First-principles data

formula, symmetry, functional, D(E) averaged from about 0.2 eV below to about 0.2 eV above EF [states/eV per atom]
LaNi4Sn, Cmmm, WC, 0.750